Simulation summary

Crystal; Space group; Functional; Remark; Result
GdNi2Ga; Pnma; DFT-r2SCAN; -; mean atomic volume 16.1 Å³/atom
Pd6Se; Pnma, orthorhombic; DFT-r2SCAN; -; heat of formation -0.04 eV/atom
TaSe; R-3m, rhombohedral; DFT-r2SCAN; -; mean atomic volume 21.9 Å³/atom
CrPdO2; R-3m, rhombohedral; DFT-r2SCAN; -; B0 190 GPa
CuBa2O2Cl; R-3m, rhombohedral; r2SCAN+rVV10; -; "modulus of elasticity in shear 15 GPa; tensile modulus 42 GPa"
AgScS2; R3m; r2SCAN+rVV10; -; heat of formation -1.43 eV/atom
InLa2Te; Cmcm, orthorhombic; r2SCAN+rVV10; -; magnetic moment 0.00 μ_B/atom
OsHf3(013); Immm, orthorhombic; DFT-r2SCAN; -; surface energy per unit area 2.12 J/m²
InSiS3; R-3, rhombohedral; DFT-r2SCAN; -; ion-clamped dielectric constant (r²SCAN) 6.27
Sb2Si3O9; P63/m, hexagonal; DFT-HSE06; -; magnetic moment 0.00 μ_B/atom
In3S4; R-3m, rhombohedral; r2SCAN+rVV10; -; B0 44 GPa
BeZnTe2; P-4m2, tetragonal; DFT-r2SCAN; -; mean atomic volume 25.6 Å³/atom
Y4CN; Imma; DFT-r2SCAN; -; heat of formation -0.82 eV/atom
Al7Cu8BO16(11-20); R-3m, rhombohedral; DFT-r2SCAN; perhaps lowered by a distortion; surface energy per unit area 1.03 J/m²
NaYMgWO6; P21; an optimally tuned hybrid with spin-orbit coupling; -; calculated band gap 5.84 eV
Bi12GeO20; I23, cubic; r2SCANh; -; magnetic moment 0.00 μ_B/atom